When monoclinic Al$_5$Cu$_2$Ni$_2$Ir (space group Cm) is calculated with PET-OMat-S (machine-learned potential), the bulk modulus is 140 GPa.